Calculated properties

At the DD-r²SCAN level, a substitutional technetium impurity at the cadmium site in zinc-blende cadmium telluride [F$\bar{4}$3m] (μ$_{tot}$(q = +1) = 4 μB, μ$_{tot}$(q = 0) = 5 μB) (remark: the spin is unsure) shows a ΔQ in the one-dimensional configuration coordinate diagram (+1/0) of 6.14 amu^½ Å and a largest atom displacement on changing charge state, +1/0 of 0.18 Å.
At the RPBE on r²SCAN geometries level, Ag solute in NbSi$_2$ (niobium disilicide) [P6$_2$22] (chemical-potential range limited by precipitation of the pure elements or by vacancies forming spontaneously, without other compounds as competing phases) (remark: the same calculation in r2SCAN missed its lab check; this route is in doubt) shows an equilibrium activation energy for diffusion by the Nb vacancy mechanism, relative to its most stable site (Nb-rich limit) of 10.33 eV and an activation energy for Nb-vacancy-mediated diffusion at equilibrium under Si-rich conditions, referenced to the most stable site of 6.39 eV.
At the ωB97M-V/C-PCM//B3LYP-D4 level, the aqueous cleavage of the Si-N bond of SiF3-N(SiH3)2 (a cluster model of silicon nitride) by OH⁻ (4 further explicit waters, etchant at 1 mol/L, associative path) (remark: this method missed its lab check; a structure keeps a stray imaginary mode) shows a Gibbs free energy of the first intermediate (adduct) relative to the separated reactants at 25 °C of -0.6 kJ mol⁻¹.
According to optB86b-vdW on r²SCAN geometries, a substitutional beryllium impurity at the vanadium site in V$_2$N (divanadium nitride) [P$\bar{3}$1m] (chemical-potential range limited by precipitation of the pure elements or by vacancies forming spontaneously, without other compounds as competing phases) (remark: not checked against measurements) has a heat of solution of bulk beryllium at the V-rich limit of 1.79 eV and a heat of solution of bulk beryllium at the N-rich limit of 0.14 eV.
According to PW6B95-D3(BJ)//ωB97X-D3(BJ), the oxidative addition Pt(CH$_3$)$_2$(CO)(g) + N$_2$H$_4$(g) → Pt(CH$_3$)$_2$(NH$_2$)$_2$(CO)(g) (remark: the same calculation in ωB97M-V missed its lab check on activation energies; spin-contaminated) has an activation enthalpy at 298 K relative to the separated reactants on the singlet surface of 137.5 kJ mol⁻¹.
At the r²SCAN+rVV10 on rev-vdW-DF2 geometries level, an ordered monolayer of the thiol C12H23F3S (R-SH → RS* + H*, R = 12,12,12-trifluorododecyl, H* on a surface anion) on clean (10$\bar{1}$0) facet of AlN (grafting density 2.59 molecules/nm², 2 per simulation cell) (remark: this kind of calculation missed its lab check; such changes were mostly too negative) shows a work function shift ΔΦ on coating (vacuum-level step, excluding band bending) of -0.01 eV.
According to HSE06 on r²SCAN geometries, an O atom (bonded to 3 In and 1 Ga; 3.05 Å from the defect) at an O vacancy holding one H (charge +1; as H on metal; the missing O was bonded to 2 Ga and 1 Zn; nearest metals Ga at 1.8 Å, Zn at 1.9 Å, Ga at 2.8 Å, Ga at 3.2 Å and In at 3.5 Å) in amorphous In-Ga-Zn oxide (In:Ga:Zn = 10:1:1) (remark: such values missed their lab check; a learned potential made the glass) has a nuclear quadrupole coupling constant C_Q of ¹⁷O of 3.68 MHz.
According to HSE06 ΔSCF, a Si atom (bonded to 4 N at 1.73 to 1.80 Å; 1.7 Å from the defect's centre; 3.8 Å into the amorphous Si3N4 from the interface) at an N dangling bond (backed by two Si) (charge +1; spin moment 2 μB; 4.5 Å into the amorphous Si3N4 from the interface) in a stack of SiO$_2$-on-Si$_3$N$_4$ structure (remark: atoms' shifts narrowly missed their lab check; one small model of the interface; the mean of any spin-split line; its carriers may lie in a trap of the stack's own; this charge may be bound only by the small cell; the frozen core made Si's shifts 12% too large in test molecules) has a Si 2p chemical shift from the average binding energy in the bulk-like region of the amorphous Si$_3$N$_4$ in the absence of the defect of 0.45 eV.
At the r²SCAN on HSE06 geometries level, Pt on Mg's site in MgO [Fm-3m] (charge 0, spin 1, about Oh symmetry, nucleus: Mg with 6 O at 2.10 to 2.12 Å, 2.99 Å from the atom with the most spin, mean of 12 alike) shows a ²⁵Mg quadrupolar coupling constant C$_Q$ of 1.80 MHz and a Voronoi spin population of the atom of -0.003 electrons.
According to r²SCAN with HSE06 band edges, interstitial Mo in zinc-blende ZnS [F-43m] (remark: a lower state may be missing) has a most positive thermodynamically stable charge state of 3 e and a lowest value of q among the stable charge states of 0.00 e.
At the r2SCAN meta-GGA level, a single interstitial Au atom in a-SiO$_2$ (charge state q = -1, electron chemical potential at midgap, average over the cells' most stable sites) (remark: not checked against measurements; a learned potential made the glass) shows a solution energy relative to bulk Au of 3.81 eV and a dissolution energy with respect to a free Au atom of 0.39 eV.
At the ωB97M-V/SMD//B3LYP-D4 level, Si(OH)$_2$F–OSi(OH)$_3$ + H2O (aqueous Si–O cleavage, SiO$_2$ cluster model) (microsolvated by 4 additional waters, in pure water, associative channel) (remark: this method missed its lab check) shows a relative free energy ΔG of the adduct INT3 at 25 °C with the separated reactants as reference of 45.0 kJ mol⁻¹, a ΔG$_{TS4}$ relative to the sum of the isolated reactants (Si-O scission, T = 25 °C) of 48.0 kJ mol⁻¹ and a ΔG$_{PC}$ relative to isolated reactants (T = 25 °C) of 22.7 kJ mol⁻¹.
According to r2SCAN meta-GGA, a defect pair of a carbon self-interstitial and the oxygen interstitial in 4H-silicon carbide [P6$_3$mc] (net magnetization 0 μB (q = 0), 1 μB (q = -1), metastable geometry for q = 0) (remark: this method missed its lab check) has a trap level E$_t$ − E$_v$ (0/-1) of 1.48 eV and a trap depth E$_c$ − E$_t$ (0/-1) of 1.13 eV.
At the r2SCAN meta-GGA level, an In atom (with a share of the trapped electrons; neighbours O at 2.13, 2.23, 2.27 and 2.31 Å; nearest metal In at 2.85 Å; 1.89 Å from the defect) at an O vacancy holding one H (charge -1; as H on metal; the missing O was bonded to 3 In; nearest metals In at 1.7 Å, In at 1.9 Å, In at 2.2 Å, In at 3.3 Å and In at 3.7 Å) in amorphous In2O3 (remark: not checked against measurements; a learned potential made the glass; the structure isn't a minimum in HSE06; it may ionize in a larger cell; metals trap two of the electrons, and in HSE06 such forms are almost never as stable as charge +1; without the cell's charged background, about 0.2 eV higher per unit of positive charge; with the core hole its sign may differ) shows an initial-state ΔBE(In 1s) vs. the In mean in the defect-free film of 0.39 eV and an initial-state ΔBE(In 1s) vs. the same atom without the defect of 0.21 eV.
At the vdW-DF2 level, hexafluorobutadiene adsorbed on bare Al(111) (coverage 0.91 per nm², intact) (remark: the same calculation in r2SCAN+rVV10 missed its lab check; at best metastable, as a reacted form is lower in r2SCAN+rVV10) shows an E$_{ad}$ (negative values indicate attraction to the surface) of -1.27 eV.
At the HSE06 on r²SCAN geometries level, a Zn atom (with a share of the trapped electrons; neighbours O at 1.99, 2.02 and 2.02 Å; nearest metal Ga at 2.62 Å; 1.97 Å from the defect) at an O vacancy with one H 2.2 Å away (charge -1; as H on metal; the missing O was bonded to 1 Ga and 3 Zn; the metals nearest to the vacant site are Ga at 1.5 Å, Zn at 1.7 Å, Zn at 1.8 Å, Zn at 2.0 Å and Ga at 3.3 Å) in amorphous Ga-Zn oxide (Ga:Zn = 1:1) (remark: such values missed their lab check; a learned potential made the glass; metals trap two of the electrons) shows a ⁶⁷Zn quadrupolar coupling constant C_Q of 20.9 MHz and a η (EFG) of 0.48.
At the HSE06-D3(BJ)//r²SCAN+rVV10 level, the etch step *OH + *OH → *O + H2O(g) (H2O forming from OH and a neighbouring OH; once the site has reacted with 2 HCl) on clean β-Ga$_2$O$_3$(010) surface (1.37 nm² surface cell) (remark: the initial surface may have a lower form; the surface is metastable, as it has a lower form) shows a calculated electronic gap of the starting thin slab model, counting surface states of 3.04 eV, a slab HOMO energy vs. vacuum before the reaction step of -6.97 eV and a position of the slab's lowest empty level prior to reaction, with the vacuum level set to zero of -3.92 eV.
According to r2SCAN meta-GGA, a freestanding 3.11-nm-thick (10$\bar{1}$0)-oriented thin film of Re (rhenium) [P6$_3$/mmc] (26 atomic layers thick, Re termination on both sides, each cut 0.80 Å above the adjacent plane, at 300 K, current ∥ [1$\bar{2}$10], atomic-sphere projection) has a fraction of the ballistic conductance carried by layer 13 from the top of 3.5 %, a fraction of the ballistic conductance carried by layer 14 from the top of 3.5 %, a fraction of the ballistic conductance carried by layer 15 from the top of 3.6 %, a fraction of the ballistic conductance carried by layer 16 from the top of 3.6 %, a fraction of the ballistic conductance carried by layer 17 from the top of 3.5 % and a fraction of the ballistic conductance carried by layer 18 from the top of 3.5 %.
According to r²SCAN+rVV10, the band of the Si-O stretch of O bonded to Mo and Si (mixed with the symmetric Mo-O stretch of O bonded to Mo and Si; one mode per cell) at the reacting site after the step O-H* + O-MoCl4* → (O)2MoCl3* + HCl (earlier: MoCl5 binds at O-H and loses Cl as HCl) on a-SiO$_2$ terminated by OH at an areal density of 4.1 nm⁻² (cell area 1.5 nm²) (remark: one small patch, and a learned potential made the glass; the product may have lower forms) has a fraction of the band's vibrational character from the assigned motion of 47 %.
According to rev-vdW-DF2, SiH$_3$SiH$_2$ adsorbed on (100)-oriented, Co/Si-terminated CoSi after prior adsorption of 3.4 CH$_2$CHCH$_2$ per nm² (surface cell area 1.17 nm²) (remark: the layer rearranges into a higher form than its reference, and a lower one may exist) has a closest Si(ads)–Co(surf) contact of 2.25 Å, a nearest-neighbor distance from adsorbate Si to surface Si of 2.56 Å, a closest H(ads)–Co(surf) contact of 1.51 Å, a longest Si–H bond in the adsorbed species of 1.76 Å and a r(Si–Si) within the adsorbate of 2.49 Å.
At the HSE06//r²SCAN+rVV10 level, the reaction O(surface) + 2 HF(g) → 2 F(surface) + H2O(g) on tetragonal SrTiO$_3$(001) with a TiO$_2$ top layer, originally bare, after O-to-F substitution of 5.0 O per nm² at 2 F per replaced O (1.21 nm² surface cell) (remark: not checked against measurements; a rebuilt layer, which a real surface needn't reach; the slab may be too thin) shows a mean reaction energy between zero coverage and this coverage of -2.29 eV and a coverage-averaged reaction energy, 2.5 nm⁻² → this coverage of -2.21 eV.
At the HSE06+D3(BJ) level, S_O near the a-HfO$_2$/monolayer MoS$_2$ interface (site in the amorphous HfO$_2$ film, 1.4 Å off interface 2, CN = 3 (Hf)) (remark: one site in one model; the glass itself may hold the carrier; includes a wider rearrangement of the stack; not converged with the cell's size; an unsure charge correction; its depth differs with its charge; this method missed its lab check; includes rebonding) shows a ΔQ = (Σ m$_i$ ΔR_i²)^½ between charge states +6 and +4 of 23.7 amu^½ Å.
At the rev-vdW-DF2//r²SCAN+rVV10 level, the reaction Hf* + NMe3(g) → Hf(NMe3)* at a top Hf atom (originally bonded to 6 F; already out on the surface, 6.3 Å from its lattice site) on F-terminated m-HfO$_2$($\bar{1}$11) (18.3 F nm⁻²) (reconstructed surface, 1.31 nm² cell) (remark: not checked against measurements; the surface has many rebuilt forms, and lower ones may exist; the surface is metastable, as it has a lower form) shows a ΔE$_{rxn}$ for the ligand-uptake step of -1.62 eV.
According to LC-ωPBE-D3(BJ)/SMD//B3LYP-D4, HF$_2$⁻ cleavage of Si-O in Si(C$_6$H$_5$)(OH)$_2$-OSiH$_3$(aq), a cluster model of a low-κ film or a silane monolayer (3 extra explicit H2O, [etchant] = 1 M, associative alternative to the lowest pathway found) (remark: this method missed its lab check) has a Gibbs free energy of activation ΔG‡ at 25 °C for the greatest climb from the reactants or any previously reached minimum of 52.9 kJ mol⁻¹.